Compound	Symmetry	System	Theory	Remark	Formation energy E_f [eV]
SrAu2O4	No. 88	neutral O self-interstitial, 28-atom cell, from the pure elements	PBE+D3(BJ)	doubtful: it includes the strain energy of another functional's geometry	1.50
hcp palladium	No. 194	neutral C interstitial, 36-atom cell, from the pure elements	TPSS	doubtful: it includes the strain energy of another functional's geometry	0.68
RuPdSi4	No. 166	neutral antisite Si on the Ru sublattice, 24-atom cell, from the pure elements	PET-OMAD-S (machine-learned potential)	doubtful: it relaxed to a cell whose proportions differ from the given one's by over 8%	1.72
Ti3IrSi4	No. 6	neutral Si vacancy (site 2 of 4), 32-atom cell, from the pure elements	PBE	-	1.17
MoSSe	No. 187	neutral H interstitial, 24-atom cell, from the pure elements	LDA	doubtful: it includes the strain energy of another functional's geometry	0.72
anatase-type zirconium oxide	-	neutral Zr vacancy, 30-atom cell, O-rich	LAK	doubtful: it includes the strain energy of another functional's geometry	7.16
GaAlAs2	No. 160	neutral Al vacancy (site 1 of 2), 32-atom cell, from the pure elements	vdW-DF-cx	doubtful: it includes the strain energy of another functional's geometry	3.75
Bi2Sb2Se3Te3	-	neutral antisite Te on the Se sublattice (next to 3 Bi and 3 Sb) in a sheet, 20-atom cell, from the pure elements	LDA	doubtful: it includes the strain energy of another functional's geometry	0.38
willemite-II silicon nitride	No. 220	neutral H interstitial, 28-atom cell, N-rich	PBE	doubtful: it includes the strain energy of another functional's geometry	3.29
VNbSe4	No. 187	neutral Nb vacancy, 24-atom cell, from the pure elements	PET-OMat-S (machine-learned potential)	doubtful: it includes the strain energy of another functional's geometry	4.05
RuCoNi2Ge4	No. 6	neutral Co vacancy (site 2 of 2), 32-atom cell, from the pure elements	PET-OMat-S (machine-learned potential)	-	0.93
Y3Sc2InN6	No. 25	neutral antisite In on the Y sublattice (site 3 of 3), 24-atom cell, from the pure elements	PBEsol	-	3.96